DFT results

TASK predicts that an N dangling bond (backed by two Si) with Se in place of the N near the interface of SiO2 on Si3N4 (6.0 Å into the amorphous Si3N4 from interface 2) (remark: one site in one model; the glass itself may hold the carrier; the same calculation in HSE06 missed its lab check) has a +1/0 CTL referenced to the VBM of amorphous Si3N4 of 0.00 eV.